PBEsol+SOC run on Fe2Al [I41/amd] finished: electronic density of states near the Fermi level (within about 0.4 eV) = 0.862 states/eV per atom, maximum atom-resolved spin moment = 2.182 μB, highest atom-resolved orbital moment m_L in absolute value = 0.067 μB
r2SCAN+SOC run on TiTe4(110) [P4/mcc], 9.1 Å slab finished: electron affinity = 4.65 eV
SevenNet-l3i5 (machine-learned potential) run on TiBiSe2 [P-6m2], neutral Ti-on-Bi antisite, 36-atom cell, from the pure elements finished: formation enthalpy = -0.21 eV
r2SCAN+D3(BJ) run on Hf3S4Te2 [P-3m1], point defect V_S (q = 0) (site 2 of 2), 36-atom supercell finished: electronic density of states near the Fermi level (within about 0.4 eV) = 0.289 states/eV per atom
GFN1-xTB (tight binding) run on Ti2WMoS8 [Pmm2], neutral Mo-on-Ti antisite (site 1 of 2), 24-atom cell (remark: doubtful: it relaxed to a cell whose proportions differ from the given one's by over 8%) finished: electronic density of states near the Fermi level (within about 0.4 eV) = 0.635 states/eV per atom
HSE06 hybrid DFT run on Cs2ThI6 [P-3m1] finished: cell volume per atom = 51.1 Å³/atom
AM05 run on Pb4Sn4S7Se [Pm], point defect V_Pb (q = 0) (site 2 of 4), 32-atom supercell finished: theoretical occupied-unoccupied gap = 0.000 eV
GGA-PBEsol run on SrPdIn4 [P21/m], (100) surface, 4.4 Å film finished: electronic density of states near the Fermi level (within about 0.2 eV) = 0.665 states/eV per atom
r2SCAN meta-GGA run on TiCo8 [C2/m] (remark: doubtful) finished: electronic density of states near the Fermi level (within about 0.4 eV) = 0.784 states/eV per atom, near-E_F spin polarization = -66.00 %, maximum atom-resolved spin moment = 1.740 μB
GGA-PBEsol run on Cu2HgGeS2Te2 [Fmm2] finished: formation energy per atom = -0.17 eV atom⁻¹
RPA@r2SCAN run on SnGeC4Si2 [I-4] finished: ΔE_mix vs. I-4 SnGe5Si2 and I-4 SnC5Si2 = -274.5 meV/atom
PET-OMat-S (machine-learned potential) run on Hf3Si2 [P4/mbm], point defect Be_Si, 1/12 substitution finished: energy of substitution = 1.72 eV
optB88-vdW run on W2TiVO8 [Imm2], point defect O_i (q = 0), 36-atom supercell finished: electronic density of states near the Fermi level (within about 0.4 eV) = 0.440 states/eV per atom, near-E_F spin polarization = 14.26 %, net spin magnetization integrated over the cell = 5.099 μB, maximum atom-resolved spin moment = 1.619 μB
r2SCAN meta-GGA run on Ga4Al3InAs4Sb4 [Cm] finished: formation energy per atom = -0.14 eV atom⁻¹
PET-OMAD-S (machine-learned potential) run on CaZn2AlSi [I-4m2] finished: wavenumber of the lowest-lying optical phonon at the Brillouin zone centre (negative if imaginary) = 92.48 cm-1
r2SCAN+rVV10 run on VNi5 [Cmmm] finished: formation energy per atom = -0.13 eV atom⁻¹
r2SCAN meta-GGA run on Cu2ZnCl4 [I-42m], (101) surface, 4.7 Å film finished: surface energy = 0.13 J/m²
r2SCAN meta-GGA run on TiNb10(001) [C2/m], 6.2 Å slab finished: electron work function = 3.77 eV
MACE-MPA-0 (machine-learned potential) run on ZrNi5As [P4/mmm], point defect Sn_As, 1/4 substitution finished: energy of substitution = 1.26 eV
HSE06 hybrid DFT run on CaLaAl2Si2 [P-3m1], Na substituting for Ca, 1 in 4 finished: electronic density of states near the Fermi level (within about 0.4 eV) = 0.350 states/eV per atom
DFT-LDA run on NaO2Cl(100) [C2/c], 8.7 Å slab finished: ionization potential (IP) = 5.28 eV
r2SCAN meta-GGA run on In4PSb3 [R3m], (11-20) surface, 6.7 Å film finished: ionization potential (IP) = 4.96 eV
MACE-MPA-0 (machine-learned potential) run on Cr2MnZnF8(100) [C2/m], 6.8 Å slab (remark: not the ground state) finished: surface energy = 0.38 J/m²
r2SCAN+D3(BJ)-ATM+SOC run on Ga2PAs [P21/m], point defect V_P (q = 0), 32-atom supercell, elemental reference states (remark: doubtful: it includes the strain energy of another functional's geometry) finished: formation enthalpy = 2.62 eV
r2SCAN+rVV10 run on Pt2NiCu9(0001) [P-3m1], 12.5 Å slab finished: electronic density of states near the Fermi level (within about 0.2 eV) = 0.420 states/eV per atom
GGA-PBEsol run on CoNiCu [P4/nmm], (100) surface, 4.9 Å film finished: net magnetization = 0.77 μ_B/atom
r2SCAN+SOC run on Sr2Ca2Pt2Pd [R3m] finished: cell volume per atom = 26.0 Å³/atom
GGA-PBEsol run on HfTi2VO8 [Cm], point defect Vac_O (q = 0) (site 8 of 8), 36-atom supercell finished: net spin magnetization integrated over the cell = 5 μB, maximum atom-resolved spin moment = 1.122 μB
MACE-MPA-0 (machine-learned potential) run on Co3Pt4Cu [P4/mmm] finished: cell volume per atom = 13.6 Å³/atom
PET-MAD-S 1.6 (machine-learned potential) run on AlInN2 [P3m1] finished: cell volume per atom = 12.9 Å³/atom
r2SCAN meta-GGA run on TiCoSn(100) [Pnma], 12.4 Å slab finished: electron work function = 4.14 eV
PBEsol+D3(BJ) run on Zn2Cd2SSe2Te [Amm2] (remark: doubtful: it includes the strain energy of another functional's geometry) finished: ΔE_mix vs. Amm2 Cd4SSe2Te and Amm2 Zn4SSe2Te = 13.57 meV/atom